Calculated properties

DFT-r2SCAN run on BiAu₆In₃Sb₂ (P1, No. 1) finished: formation energy = -0.12 eV per atom
DFT (LDA) run on Ga₂ZnSeS₃ (Cm, No. 8) finished: formation energy = -0.81 eV per atom
DFT-PBEsol run on Sr2RuZnO6 (C2/m) finished: formation energy = -1.93 eV per atom
DFT (LDA) run on Zn₂NiCo₃Sc₆ (I4mm, No. 107) (remark: doubtful: it includes the strain energy of another functional's geometry) finished: formation energy = -0.43 eV per atom
DFT-r2SCAN run on Pt₃W (P6₃/mmc, No. 194) finished: formation energy = -0.22 eV per atom
MACE-MPA-0 (machine-learned potential) run on AuCo₇ (Fm3̄m, No. 225) finished: formation energy = 0.14 eV per atom
GAM run on ZrBaP₂ (R3̄m, No. 166) finished: formation energy = -0.61 eV per atom
SevenNet-l3i5 (machine-learned potential) run on RuSrBa₂S₆ (I4/m, No. 87) finished: formation energy = -1.18 eV per atom
PET-OMat-S (machine-learned potential) run on Au₂AgRbSe₂ (C2/m, No. 12) finished: formation energy = -0.48 eV per atom
DFT-HSE06 run on Tl₂BaTe₄ (Cccm, No. 66) finished: formation energy = -0.71 eV per atom
DFT-r2SCAN run on CdSrSi (I4̄m2, No. 119) finished: formation energy = -0.39 eV per atom
r2SCAN+D3(BJ)-ATM run on BeCdSSe (Pmn2₁, No. 31) (remark: doubtful: it includes the strain energy of another functional's geometry) finished: formation energy = -0.88 eV per atom
RPA@r2SCAN run on C15 NbCo2 (Fd-3m) finished: formation energy = -0.09 eV per atom [measured: formation enthalpy -13.7 kcal/mol (298 K)]
DFT-r2SCAN run on Sn₄Ca₂SeS₅ (Cmmm, No. 65) finished: formation energy = -1.07 eV per atom
OFR2 run on SnPdBaSi₂ (I4mm, No. 107) finished: formation energy = -0.52 eV per atom
DFT-HSE06 run on IrPtMo₆ (Pm3̄, No. 200) (remark: doubtful: it includes the strain energy of another functional's geometry) finished: formation energy = -0.05 eV per atom
OFR2 run on Rb₂O (P4₂/mnm, No. 136) finished: formation energy = -0.92 eV per atom [measured: Rb2O (Fm-3m): formation enthalpy -78.9 kcal/mol, or -1.14 eV/atom (marked doubtful in source)]
DFT-r2SCAN run on ZrBaN₂ (I4̄2d, No. 122) finished: formation energy = -1.50 eV per atom
MACE-MPA-0 (machine-learned potential) run on Co₄NiCu (F4̄3m, No. 216) finished: formation energy = 0.28 eV per atom
DFT-r2SCAN run on Zn₃AuIr₂ (Cmmm, No. 65) finished: formation energy = -0.24 eV per atom
PET-OMat-S (machine-learned potential) run on Mn₃HgSeTe₃ (P3m1, No. 156) (remark: not the ground state) finished: formation energy = -0.16 eV per atom
PET-OMAD-S (machine-learned potential) run on AlTa₃C (Cmcm, No. 63) finished: formation energy = -0.51 eV per atom
DFT-PBEsol run on SnAuPd₂ (Fm3̄m, No. 225) finished: formation energy = -0.41 eV per atom
PET-OMAD-S (machine-learned potential) run on Cd₄SSeTe₂ (P4̄2m, No. 111) finished: formation energy = -0.46 eV per atom
PET-OMAD-S (machine-learned potential) run on Zn₂Hg₂CdSe₅ (Imm2, No. 44) finished: formation energy = -0.45 eV per atom
DFT (LDA) run on BaSr2SnC (P4/mmm) finished: formation energy = -0.03 eV per atom
SevenNet-l3i5 (machine-learned potential) run on PtIrCe (Imma, No. 74) finished: formation energy = -0.89 eV per atom
DFT-PBEsol run on ZnMgSe₂ (I4̄2d, No. 122) finished: formation energy = -0.93 eV per atom
DFT-PBEsol run on BeMg₃N₂O (P4/mmm, No. 123) finished: formation energy = -1.38 eV per atom
DFT-HSE06 run on Al₂CuTa₃ (P2/m, No. 10) (remark: doubtful: it includes the strain energy of another functional's geometry) finished: formation energy = -0.16 eV per atom
r2SCAN+D3(BJ)-ATM+SOC run on Ga₃In₂N₃As₂ (R3m, No. 160) finished: formation energy = -0.10 eV per atom
DFT (LDA) run on Y₃In₂Sc₂N₇ (R3m, No. 160) (remark: doubtful: it includes the strain energy of another functional's geometry) finished: formation energy = -1.58 eV per atom